Calculated properties

Q: What does r2SCAN give for an O atom (neighbours Ga at 1.87 Å (which has 4 O), Ga at 1.93 Å (4 O), In at 2.13 Å (6 O); 1.46 Å from the defect) at an O vacancy (charge +2; the missing O was bonded to 1 In and 2 Ga; nearest metals Ga at 1.7 Å, In at 2.4 Å, Ga at 2.9 Å, Ga at 3.0 Å and In at 3.4 Å) in amorphous In-Ga-Zn-O (In:Ga:Zn = 3:2:1) (remark: such values missed their lab check; a learned potential made the glass; includes a lasting rearrangement of the glass)?
A: The electric quadrupole coupling constant C_Q of the O-17 nucleus is 6.63 MHz and the asymmetry parameter η of the electric field gradient tensor is 0.50.

Q: What does LAK on r2SCAN geometries give for an O atom (bonded to 4 In; 3.41 Å from the defect) at an O vacancy with one H 2.5 Å away (charge -1; as H on metal; the missing O was bonded to 3 In; the metals nearest to the vacant site are In at 1.7 Å, In at 2.0 Å, In at 2.5 Å, In at 3.3 Å and In at 4.0 Å) in amorphous In2O3 (remark: such values missed their lab check; a learned potential made the glass; it may ionize in a larger cell; metals trap two of the electrons, and in HSE06 such forms are almost never as stable as charge +1)?
A: The electric quadrupole coupling constant C_Q of the O-17 nucleus is -1.32 MHz.

Q: What does LAK on r2SCAN geometries give for an O atom (bonded to 2 Ga and 1 Zn; 2.90 Å from the defect) at an O vacancy (charge 0; the missing O was bonded to 1 In, 1 Ga and 1 Zn; nearest metals Ga at 1.6 Å, Zn at 1.8 Å, In at 2.5 Å, Zn at 3.2 Å and Ga at 3.3 Å) in amorphous In-Ga-Zn-O (In:Ga:Zn = 1:2:1) (remark: such values missed their lab check; a learned potential made the glass; the sign means little, as η is near 1)?
A: The electric quadrupole coupling constant C_Q of the O-17 nucleus is -4.59 MHz.

Q: What does r2SCAN give for an O atom (bonded to 2 Ga and 1 Zn; 2.32 Å from the defect) at an O vacancy with two H 2.7 and 4.2 Å away (charge +2; as one H on metal and a hydroxyl; the missing O was bonded to 3 Ga; the metals nearest to the vacant site are Ga at 2.0 Å, Ga at 2.1 Å, Ga at 2.4 Å, Ga at 2.8 Å and Ga at 3.4 Å) in amorphous gallium zinc oxide with an atomic Ga:Zn ratio of 5:1 (remark: such values missed their lab check; a learned potential made the glass)?
A: The electric quadrupole coupling constant C_Q of the O-17 nucleus is 6.37 MHz and the asymmetry parameter η of the electric field gradient tensor is 0.37.

Q: What does LAK on r2SCAN geometries give for an O atom (bonded to 3 In and 1 Zn; 2.62 Å from the defect) at interstitial H (charge +1; as a hydroxyl; nearest metals Zn at 2.4 Å, Zn at 2.4 Å, In at 2.6 Å, Ga at 2.7 Å and In at 2.9 Å) in amorphous In-Ga-Zn-O (In:Ga:Zn = 5:1:6) (remark: such values missed their lab check; a learned potential made the glass)?
A: The electric quadrupole coupling constant C_Q of the O-17 nucleus is 1.86 MHz.

Q: What does LAK on r2SCAN geometries give for an O atom (bonded to 2 In and 2 Zn; 2.94 Å from the defect) at interstitial H (charge -1; as H on metal; nearest metals Ga at 1.7 Å, In at 1.9 Å, Zn at 2.8 Å, Zn at 2.9 Å and Zn at 3.2 Å) in amorphous In-Ga-Zn-O (In:Ga:Zn = 1:1:2) (remark: such values missed their lab check; a learned potential made the glass; usually not the lowest form at this charge)?
A: The electric quadrupole coupling constant C_Q of the O-17 nucleus is -2.24 MHz.

Q: What does HSE06 on r2SCAN geometries give for an O atom (bonded to 1 In and 1 Ga; to 1 In and 2 Ga without the defect; 3.29 Å from the defect) at an O vacancy holding one H (charge +1; as H on metal; the missing O was bonded to 2 In and 1 Ga; nearest metals Ga at 1.7 Å, In at 2.2 Å, In at 2.3 Å, In at 3.6 Å and In at 3.7 Å) in amorphous In-Ga oxide (In:Ga = 1:1) (remark: such values missed their lab check; a learned potential made the glass)?
A: The electric quadrupole coupling constant C_Q of the O-17 nucleus is 6.15 MHz.

Task: estimate the HSE06 on r2SCAN geometries result for an O atom (bonded to 3 Ga; 2.85 Å from the defect) at an O vacancy (charge +2; the missing O was bonded to 3 Ga; nearest metals Ga at 2.0 Å, Ga at 2.2 Å, Ga at 2.6 Å, Ga at 3.1 Å and Ga at 3.4 Å) in amorphous Ga$_{2}$O$_{3}$ (remark: such values missed their lab check; a learned potential made the glass).
Answer: electric quadrupole coupling constant C_Q of the O-17 nucleus 4.96 MHz